r2SCAN with HSE06 band edges run on CaGa2As2 [P6_3/mmc], P_As, in the growth regime where the defect forms most readily finished: formation energy with Fermi level in mid gap = 0.04 eV
HSE06 run on beta-OsP4(111) surface, outermost layer P, subsurface P and Os, from the bulk band edges finished: electron affinity = 3.62 eV